Simulation summary

A (100) slab of orthorhombic hafnium orthosilicate (HfSiO4) (Pmn21, No. 31) (7.5-Å-thick slab) was studied in r2SCAN meta-GGA, where its VBM depth below vacuum equals 6.45 eV.
Within HSE06 hybrid DFT, a (110) slab of indium(III) antimonide (InSb) (11.7-Å-thick slab) is found to have a VBM depth below vacuum of 4.90 eV. Experiment gives it an ionisation energy of 4.84 eV (single crystal, (110) face, 1x1 surface).
A (11-20) slab of rhombohedral caesium dichloroiodide (CsICl2) (R-3m, No. 166) (12.0-Å-thick slab) was studied in HSE06@PBE, where its VBM depth below vacuum equals 6.47 eV.
Within DFT-LDA, a (001) surface slab of HZO (HfZrO4) (film thickness ca. 8 Å, Miller indices {101} referred to the underlying tetragonal lattice) is found to have a VBM depth below vacuum of 6.67 eV.